Calculated properties

According to r2SCAN+rVV10, the band of the antisymmetric N-H stretch of hydrogen-bonded NH2 bonded to Si (one mode per cell) at the reacting site after the step Mo(CO)6 → Mo(CO)5* + CO on (0001) surface of β-Si₃N₄ bearing 6.0 NH₂ and 6.0 NH per square nanometer (1.5 nm² cell) (remark: such values missed their lab check in r2SCAN+rVV10; the product may have lower forms; rough for a hydrogen-bonded group) has an anharmonic wavenumber (Morse estimate) of 3455 cm-1. At the r2SCAN+rVV10 level, the band of the O-H stretch of weakly hydrogen-bonded OH bonded to Si (one mode per cell) at the reacting site before the step O-H* + Hf(NEtMe)4 → O-Hf(NEtMe)3* + HNEtMe on hydroxylated (101) face of α-cristobalite SiO₂ with 4.9 OH nm⁻² present as single silanols (1.6 nm² cell) (remark: such values missed their lab check in r2SCAN+rVV10; rough for a hydrogen-bonded group) shows an anharmonic wavenumber (Morse estimate) of 3500 cm-1.